Calculated properties

- Ba2HfS2Se2 (#139), +2.4% biaxial strain in the (001) plane: PET-OMat-S (machine-learned potential) (remark: without LO-TO splitting) highest optical phonon frequency at Γ 276 cm⁻¹
- Ag2As2BaSr (#164): DFT-PBEsol (remark: without LO-TO splitting) highest optical phonon frequency at Γ 175 cm⁻¹